DFT results

crystal, space group, functional, result
BaSr2(O2)3, C2/m, r2SCAN meta-GGA, compression modulus 79 GPa
Ru14B9, P6_3/mmc, r2SCAN meta-GGA, volume per atom 10.9 Å^3/atom
Hf2Ba3K2O5ClF5, P4/nmm, HSE06 hybrid DFT, calculated bandgap energy 5.12 eV
radium telluride (RaTe), Pm-3m, HSE06 hybrid DFT, calculated bandgap energy 1.81 eV